Simulation summary

## TaWO4 in I-4m2
rev-vdW-DF2 results
density of states within about 0.2 eV of the Fermi level: 0.232 states/eV per atom

## Ti2N in R-3m
GGA-PBEsol results
density of states within about 0.2 eV of the Fermi level: 0.803 states/eV per atom
mean Fermi velocity: 3.014 10⁵ m/s
Drude plasma energy (mean over directions): 4.413 eV
Drude plasma energy (in the basal plane): 4.216 eV
Drude plasma energy (along c): 4.783 eV
resistivity times mean free path, ρλ (mean over directions): 8.763 10⁻¹⁶ Ω m²

## rhombohedral AlNb$_3$PtTa$_3$ in R3, no. 146
r²SCAN results
density of states within about 0.2 eV of the Fermi level: 1.215 states/eV per atom

## IrPt7 in Cmmm
GGA-PBEsol results
longest distance from Pt to its first shell of neighbours: 2.789 Å